DFT results

When hexagonal tantalum diboride is calculated with PET-OMat-S (machine-learned potential), the elastic stiffness constant C44 is 223.7 GPa, the ν_H is 0.221, the polycrystalline longitudinal sound velocity is 6.781 km s⁻¹, the transverse acoustic velocity v_T in polycrystalline form is 4.058 km s⁻¹ and the Debye temperature from elastic constants is 637.6 K. When it is measured, the Debye temperature is 452 K (calorimetric, low temperature, acoustic modes only convention, low-temperature heat capacity).
We ran MACE-MPA-0+D3(BJ) (machine-learned potential) on Al₃In₂P₂As₃ (space group R3m) and found that its elastic stiffness constant C44 is 25.06 GPa, its ν_H is 0.328 and its Vickers hardness H_V from an empirical formula is 4.539 GPa.
We ran PET-OMat-S (machine-learned potential) on V₃Ta₃N₄ (space group P4mm) and found that its elastic stiffness constant C44 is 39.85 GPa, its ν_H is 0.354, its polycrystalline longitudinal sound velocity is 6.110 km s⁻¹, its transverse acoustic velocity v_T in polycrystalline form is 2.905 km s⁻¹ and its Debye temperature from elastic constants is 435.7 K.
When VTi₃C₂N₂ (space group R3̄m) is calculated with PET-OMAD-S (machine-learned potential), the elastic stiffness constant C44 is 198.8 GPa.
We ran PBE on InYN₂ (space group P4/mmm) and found that its elastic stiffness constant C44 is 104.4 GPa.
When MnKO₂ (space group I4̄2d) is calculated with PET-OMat-S (machine-learned potential), the elastic stiffness constant C44 is 23.72 GPa, the ν_H is 0.305, the polycrystalline longitudinal sound velocity is 4.749 km s⁻¹, the transverse acoustic velocity v_T in polycrystalline form is 2.517 km s⁻¹ and the Debye temperature from elastic constants is 333.0 K.
When Cd5ZnS5Se (space group P3m1) is calculated with PET-OMAD-S (machine-learned potential), the elastic stiffness constant C44 is 15.57 GPa, the ν_H is 0.363, the polycrystalline longitudinal sound velocity is 4.123 km s⁻¹, the transverse acoustic velocity v_T in polycrystalline form is 1.911 km s⁻¹ and the Debye temperature from elastic constants is 221.0 K.
We ran PET-OMat-S+D3(BJ) (machine-learned potential) on Al₅Sb₄Bi (space group R3m) and found that its elastic stiffness constant C44 is 24.19 GPa, its ν_H is 0.276, its polycrystalline longitudinal sound velocity is 4.352 km s⁻¹, its transverse acoustic velocity v_T in polycrystalline form is 2.420 km s⁻¹ and its Debye temperature from elastic constants is 259.1 K.